DFT results

- HfSiO4 [P2], +1.5% shear strain between [001] and [010]: PBEsol CBM effective mass 0.59 m_0
- Cs1 Cu3 S2 [P3̄m1], uniaxial strain ∥ [11̄00]: -4.5%: r²SCAN+D3(BJ) (remark: doubtful) CBM effective mass 0.47 m_0
- alpha-quartz silica [P3₂21], +1.5% equibiaxial strain in (112̄0): PBE+D3(BJ) CBM effective mass 0.50 m_0 [measured: SiO2 (amorphous): electron mass = 0.5 m_e (film, tunnelling effective mass, thermally grown thin oxide, Fowler-Nordheim tunnelling)]
- wurtzite GaP [P63mc], -1.5% biaxial strain in the (0001) plane: AM05 CBM effective mass 0.32 m_0 [measured: GaP (F-43m): electron mass = 0.25 m_e (n-type, cyclotron mass, B along [100], pulsed-field cyclotron resonance)]
- Ga4B3P7 [Cm], -1.5% uniaxial strain along [001]: GLLB-SC CBM effective mass 0.35 m_0
- H2 O6 Te1 Zr1 [R3̄], at 4 GPa: GLLB-SC CBM effective mass 1.13 m_0
- Ge2 Te5 Y2 [P3̄m1]: LDA CBM effective mass 1.04 m_0
- Pb2 S1 Se3 Sn2 [Pm]: GLLB-SC CBM effective mass 0.22 m_0